Calculated properties

When the band of the wag of NH2 bonded to two Hf (mixed with the Mo-O stretch of O bonded to Hf and Mo; one mode per cell) at the reacting site after the step N-H* + MoO2Cl2 → N-MoO2Cl* + HCl on aminated monoclinic HfO₂(001) with surface densities of 3.8 bridging NH₂/nm² and 3.8 bridging OH/nm² (in-plane cell area of 1.1 nm²) is calculated with rev-vdW-DF2 (remark: not checked against measurements; the product may have lower forms), the infrared intensity (per cell, field normal to the surface) is 21 km/mol.